Simulation summary

* HfO<sub>2</sub>(001) (monoclinic, clean surface), surface Hf atom (bonded to 5 O, and to 2 Cl of the adsorbate; 0.8 Å below the adsorbate-free surface's top heavy atom) beside intact adsorbed TaCl5, surface concentration Γ = 0.95 nm⁻²: r2SCAN ΔSCF on r2SCAN+rVV10 geometries (remark: its lab check passed, but had no case like this; the surface is metastable, as it has a lower form; its calibration, in a metal, may not carry over; at best metastable, as a reacted form is lower; less sure for a transition metal in a compound) core-level Hf 4f7/2 binding energy (from the vacuum level of the adsorbate-free surface, calibrated to one measured line) 22.33 eV